{"formula": "amorphous LaAlO3", "case": "reaction Al-O + CH3OH → Al-OCH3 + H-O of one molecule with one Al-O bond, at one 1.81 Å bond picked as typical, with the attacked Al bonded to 4 O, and the leaving O to 2 Al and 2 La at angles of 94°, 97° and 158° to the bond", "xc": "transition-state theory on r2SCAN+rVV10", "remark": "not checked against measurements; a learned potential made the glass; other bonds change too; includes the molecule's move from another atom, where it may react more easily; rough, as the saddle's unstable mode wasn't resolved; the attacked bond doesn't fully break; no tunnelling or back reaction", "log10 prefactor (s⁻¹, incl. ZPE term, 25 °C)": 13.7, "log10 prefactor (s⁻¹, incl. ZPE term, 400 °C)": 13.4, "log10 prefactor (s⁻¹, incl. ZPE term, 900 °C)": 13.4}
{"formula": "a-SiC:H with 42 at.% H (modeled as Si40C44H60)", "case": "reaction Si-H + CH3OH → Si-OCH3 + H2 of one molecule with one Si-H bond, at one 1.49 Å bond picked for a low transition state, with the attacked Si bonded to 1 H and 3 C, and the leaving H to 1 Si", "xc": "transition-state theory on r2SCAN+rVV10", "remark": "not checked against measurements; the glass is a bond-switching model; no tunnelling or back reaction", "log10 prefactor (s⁻¹, incl. ZPE term, 900 °C)": 12.2}
{"formula": "borosilicate glass with an atomic ratio B:Si = 4:15 (modeled as Si30B8O72)", "case": "reaction Si-O + H2 → Si-H + H-O of one molecule with one Si-O bond, at one 1.62 Å bond picked as typical, with the attacked Si bonded to 4 O, and the leaving O to 2 Si at an angle of 136° to the bond", "xc": "transition-state theory on r2SCAN+rVV10", "remark": "not checked against measurements; the glass is a bond-switching model; no tunnelling or back reaction", "log10 prefactor (s⁻¹, incl. ZPE term, 900 °C)": 11.3}
{"formula": "amorphous TeO2", "case": "reaction Te-O + H2O → Te-OH + H-O of one molecule with one Te-O bond, at one 2.13 Å bond picked as typical, with the attacked Te bonded to 4 O, and the leaving O to 2 Te at an angle of 132° to the bond", "xc": "transition-state theory on r2SCAN+rVV10", "remark": "not checked against measurements; a learned potential made the glass; other bonds change too; no tunnelling or back reaction", "log10 prefactor (s⁻¹, incl. ZPE term, 25 °C)": 14.2, "intrinsic rate constant at 400 °C with the molecule in place at the bond (log10 of the value in s⁻¹)": 4.1, "log₁₀ of the pseudo-first-order rate constant per bond in s⁻¹, in equilibrium with gas at 1 bar and 400 °C": -3.2, "log10 prefactor (s⁻¹, incl. ZPE term, 400 °C)": 13.6, "intrinsic rate constant at 900 °C with the molecule in place at the bond (log10 of the value in s⁻¹)": 8.0, "log₁₀ of the pseudo-first-order rate constant per bond in s⁻¹, in equilibrium with gas at 1 bar and 900 °C": 0.2}